Simulation summary

Pb2ZrSnO6 [#99], at 7.5 GPa
functional: CHGNet 0.3.0 (machine-learned potential)
enthalpy relative to the Fm-3m structure: 1.14 meV/atom

In2Cu [I4/mcm], at 20 GPa
functional: MACE-MPA-0 (machine-learned potential)
enthalpy relative to the Fm-3m structure: -157.2 meV/atom